| Formula | Symmetry | Functional | Computed band gap [eV] |
|---|---|---|---|
| C15H11NO2S | P-1 | HSE | 3.4 |
| Pb2InI5 | #140 | HSE | 2.4 |
| Rb2Ge2Se5 | #15 | HSE | 2.6 |
| Na2PbZnF8 | Cmmm | HSE | 4.2 |
| Ta3NbMo8 | #71 | r²SCAN | 0.0 |
| CrPaSe4 | C2/c | HSE | 1.0 |
| Cd5PoS4 | #119 | HSE | 0.6 |
| C7H15NO10Zn | #2 | HSE | 4.6 |
| CaAl2SiO6 | #13 | HSE | 6.6 |
| CsTlAgBr3 | #11 | r2SCAN+rVV10 | 2.7 |
| C14H10N2O | P21 | r2SCAN+rVV10 | 2.3 |
| Cu2ZnO4 | #141 | HSE | 2.3 |
| Y3AmV4O16 | #21 | r²SCAN | 0.7 |
| CsRbCO3 | #15 | r²SCAN | 4.4 |
| AgSBr3 | #2 | HSE | 0.0 |
| Rh2PdPt | P4mm | r²SCAN | 0.0 |
| Pu(SO4)(TeO3) | P21/c | HSE | 3.1 |
| yttrium hafnate pyrochlore | - | HSE | 4.8 |
| C10H12CdN4O4 | #2 | HSE | 4.9 |
| Cs2CeCl6 (dicesium cerium hexachloride) | #164 | r2SCAN+rVV10 | 1.9 |
| La2Ru2Zn | #71 | r²SCAN | 0.0 |
| Ag3PuI2F6 | #12 | r²SCAN | 0.0 |
| TlIn2F7 | #65 | HSE | 5.1 |
| Ba5AuP | P21/m | r2SCAN+rVV10 | 0.0 |
| CaAlIrO6 | P-31c | HSE | 0.5 |
| BaMnGaF7 | #15 | HSE | 5.2 |
| YZnGa2Al | #119 | r²SCAN | 0.0 |
| K2BaPb3O8 | #160 | r²SCAN | 1.3 |
| Cs2LiH3 | #63 | r²SCAN | 3.4 |
| VFeNiRu | #47 | r²SCAN | 0.0 |
| Cs2TlNbS4 | #12 | HSE | 3.1 |
| SrIn2UCl8 | #47 | HSE | 1.5 |